Simulation summary

Within vdW-DF-cx, a (11-20) film of Ba2AuCu (about 9 Å thick) is found to have a theoretical E_gap of 0.00 eV.
La2Mg3Sr (P4/mmm) was studied in MS1, where its theoretical E_gap equals 0.00 eV.
Within PBEsol+DMFT, a sheet of NbWS2Se2 (C2/m) (2 layers) is found to have a theoretical E_gap of 0.00 eV.
A (110) slab of ordered Cd0.5Hg0.5Te (I-42d) (11.5 Å film) was studied in HISS, where its theoretical E_gap equals 1.76 eV.
The (10-11) surface of NiCu2 (P-3m1) (10.2 Å film) was studied in HSE, where its theoretical E_gap equals 0.00 eV.
Within r²SCAN, GeRuSi (P4/nmm) is found to have a theoretical E_gap of 0.00 eV.
Within B1WC, Li2TlAlS4 (C2) is found to have a theoretical E_gap of 3.15 eV.
ordered ZnGeTe0.25Se0.75 (P3m1) was studied in r²SCAN, where its theoretical E_gap equals 0.00 eV.
A (101) slab of Al4Ge2La2Ni (I4/mmm) (4.1 Å film) was studied in HSE, where its theoretical E_gap equals 0.00 eV.
Within r²SCAN, a (100) film of Co3Si (about 8 Å thick, with Rh for the outermost Co) is found to have a theoretical E_gap of 0.00 eV.
Within HSE, AlGa3In2P6 (Cm) is found to have a theoretical E_gap of 1.22 eV.
Within HSE, As4Ba3Mg2 (C2/m) is found to have a theoretical E_gap of 0.19 eV.